First-principles data

| Crystal | Symmetry | Method | Average interband ε₂ between 800 and 2500 nm |
|---|---|---|---|
| In1 Pd1 Rh1 Ti1 | I-4m2 | r2SCAN | 32 |
| Ga1 Rh2 Zn1 | P4/mmm | r2SCAN | 15 |
| Ag3 Ga1 Ge4 Sr2 | P-4m2 | r2SCAN | 22 |
| Co1 Ga5 U1 | P4/mmm | r2SCAN | 28 |